Calculated properties

| compound | space group | case | theory | remark | result |
|---|---|---|---|---|---|
| NO on Ir(111) precovered with C5HF6O2 (hfac) at 1.9 per nm² | - | 1.61 nm² cell, hfac: hexafluoroacetylacetonate | rev-vdW-DF2 | this method missed its lab check on clean surfaces; the clean surface's cell may differ in width | shift in adsorption energy vs. the clean surface (positive if weaker) 0.12 eV |
| a shorted capacitor of wurtzite AlN (0001) between TaC(110) electrodes | - | 8 cation planes thick, rock-salt TaC strained to fit the film, abrupt single-domain model | RPBE on r2SCAN+rVV10 geometries | the same calculation in r2SCAN+rVV10 missed its lab check; an electrode reconstructed; includes any change in the interface's bonding | change in electron Schottky barrier height on polarization reversal (P away from minus toward the electrode) 0.08 eV |
| Mg-substituted polar orthorhombic HfO$_2$ with Mg on 6.25% of cation sites and 3.12% of the O sites vacant to compensate it | - | (111) film at -2% biaxial strain, one quasi-random Hf30Mg2O62 cell, uniform polarization reversal through the tetragonal structure | LDA | the same calculation in r2SCAN+rVV10 missed its lab check; the tetragonal structure is distorted; real films switch at far lower fields | intrinsic coercive field from the maximum slope of the switching path, forward 11.7 MV/cm; theoretical intrinsic coercivity from the steepest slope of the polarization-reversal path, backward 7.2 MV/cm |
| MoN | Pnma | migration of the F interstitial | r2SCAN | not checked against measurements; the small cell strains the saddle, raising its energy | classical energy barrier to three-dimensional migration (no ZPE) 2.60 eV; migration energy for three-dimensional diffusion including zero-point energy 2.57 eV |
| gaseous Mg(CF3)2 | - | name: bis(trifluoromethyl)magnesium | G0W0@ωB97X-D3(BJ)//ωB97X-D3(BJ) | not checked against measurements | binding energy of the occupied level numbered 8 from the HOMO, degenerate sets counted once 22.8 eV; binding energy of the occupied level numbered 9 from the HOMO, degenerate sets counted once 37.5 eV; binding energy of the occupied level numbered 10 from the HOMO, degenerate sets counted once 40.3 eV |
| the aqueous cleavage of the Si-N bond of Si(NH2)2(OH)-NHSiH3 (a cluster model of silicon nitride) by HF2⁻ | - | 1 further explicit water, etchant at 1 mol/L, associative path | LC-ωPBE-D3(BJ)/SMD//B3LYP-D4 | this method missed its lab check; with so few waters the separated reactants lie too high, so the etchant seems too reactive | Gibbs free energy of the third intermediate (adduct) relative to the separated reactants at 25 °C 48.2 kJ mol⁻¹; ΔG$_{TS4}$ relative to the sum of the isolated reactants (Si-N scission, T = 25 °C) 53.6 kJ mol⁻¹; free energy of the product complex with respect to the isolated reactants at 25 °C -22.7 kJ mol⁻¹ |
| bare a-Al$_2$O$_3$ | - | surface Al atom (bonded to 4 O, and to Cl of the adsorbate; 1.0 Å below the adsorbate-free surface's top heavy atom) beside reacted ZrCl4 (split into Cl3Zr (on Al and O) and Cl (on Al)), coverage 0.90 per nm² | r2SCAN+rVV10 | one small patch, and a learned potential made the glass; other products may be lower | length of the shortest aluminum–oxygen bond 1.80 Å; longest Al-O bond distance 1.91 Å; Al–Cl bond length to the adsorbate 2.22 Å |
| C diffusion in bulk Cu | - | - | r2SCAN+rVV10 | the same calculation in r2SCAN missed its lab check | diffusion activation energy Q, including any defect formation 1.18 eV |
| Si$_2$H$_6$* → SiH$_3$SiH$_2$* + H* over RuSi(110) in the CsCl structure type, Ru/Si-terminated, carrying 6.2 CO/nm² | - | 0.97 nm² cell | r2SCAN+rVV10//rev-vdW-DF2 | the same calculation in rev-vdW-DF2 missed its lab check on clean surfaces' barriers; an adsorbate has partly split; an adsorbed state may be short-lived; it may split as it lands; the saddle has no imaginary mode on a rigid slab | E$_a$ from the adsorbed reactant 0.32 eV |
| TiSi$_2$ | Fddd | free-standing 0.62 nm thick (010) film, with a the shortest axis and c the longest, 9 atomic layers, both faces Si-terminated and cut 0.72 Å above the next Ti layer, with 4.9 N atoms/nm² adsorbed in an ordered layer on the top face, 300 K, current along [100], by projection on atomic spheres | r2SCAN | partly reconstructed from the ideal cut | proportion of the total ballistic conductance G$_{bal}$ in the nitrogen adlayer 3.3 %; relative contribution of atomic layer 1 from the top (silicon) to the ballistic conductance 2.2 %; relative contribution of atomic layer 2 from the top (titanium) to the ballistic conductance 12.0 %; relative contribution of atomic layer 3 from the top (silicon) to the ballistic conductance 2.6 %; relative contribution of atomic layer 4 from the top (silicon) to the ballistic conductance 2.8 %; relative contribution of atomic layer 5 from the top (titanium) to the ballistic conductance 26.2 % |
| Ge–Si bond cleavage in GeH(SiH$_3$)(OH)-SiH$_3$ (a cluster model of SiGe) by NH$_2$O⁻ in aqueous solution | - | 3 further explicit waters, etchant at 1 mol/L, direct path with no adduct | r2SCAN-D4/SMD//B3LYP-D4 | this method missed its lab check; ωB97M-V's barriers for Ge and SiGe are far above those from measured etch rates | overall free-energy barrier ΔG‡ (25 °C, largest climb from the reactants or any earlier minimum) 92.1 kJ mol⁻¹; log10 of the Eyring rate constant per bond (s⁻¹) at 25 °C and 1 M etchant -3.3 |
| the reaction HfCp2Cl2* + SiI3* → HfCp2Cl* + SiClI3* on Si-terminated HfSi(210) (axes b < c < a) | - | - | harmonic transition-state theory on rev-vdW-DF2 | this method missed its lab check on barriers; an adsorbate has partly split; only an estimate, as no saddle converged | log10 of the forward reaction rate per site in s⁻¹ at unit coverages and 200 °C -3.7; log10 of the forward reaction rate per site in s⁻¹ at unit coverages and 300 °C -0.8; log10 of the forward reaction rate per site in s⁻¹ at unit coverages and 400 °C 1.2 |
| solid In(C9H15O2)3 (C9H15O2 has SMILES CCCCC(C(C)=O)=C(C)[O-]) | - | molecular crystal, space group P-1, 2 formula units per primitive cell, hypothetical packing copied from the Co analogue | rev-vdW-DF2 | - | d$_{avg}$(In–O) 2.149 Å; shortest H···H contact between neighboring molecules 2.13 Å; shortest intermolecular d(O···H) 2.44 Å; shortest intermolecular d(C···H) 2.83 Å; shortest intermolecular d(In···C) 4.38 Å |
| Si–Ge bond cleavage in SiF$_3$-Ge(SiH$_3$)$_3$ (a cluster model of SiGe) by HF$_2$⁻ in aqueous solution | - | 3 further explicit waters, etchant at 1 mol/L, associative path | ωB97M-V/C-PCM//B3LYP-D4 | this method missed its lab check; the change with temperature is unreliable; the vibrations don't confirm a saddle; ωB97M-V's barriers for Ge and SiGe are far above those from measured etch rates | log10 of the Eyring rate constant per bond (s⁻¹) at 80 °C and 1 M etchant 7.3 |
| aqueous OH⁻-induced Ge–Ge bond cleavage in Ge(OGeH$_3$)(GeH$_3$)$_2$–GeH$_3$, a cluster model for germanium beneath its native oxide | - | 3 further explicit waters, etchant at 1 mol/L, direct path with no adduct | ωB97M-V/C-PCM//B3LYP-D4 | this method missed its lab check; ωB97M-V's barriers for Ge and SiGe are far above those from measured etch rates | overall free-energy barrier ΔG‡ (25 °C, largest climb from the reactants or any earlier minimum) 76.1 kJ mol⁻¹; log10 of the Eyring rate constant per bond (s⁻¹) at 25 °C and 1 M etchant -0.5 |
| wurtzite ZnO | - | N-on-O substitution, charge +1, 2 unpaired electrons, no free-carrier scattering, 1e20 defects/cm³, averaged over directions | PBEsol (partly with r2SCAN force constants) + T-matrix and Boltzmann transport | the same calculation in r2SCAN missed its lab check on dopants that give free carriers; the defect's scattering is probably a little low; leaves out scattering by the defect's spin or reorientation; from a small supercell, whose images affect the defect strongly; sensitive to a small gap between the defect's levels | reduction in lattice thermal conductivity at 300 K 25 %; thermal resistivity increment ΔW (300 K) 7.4 m K/kW |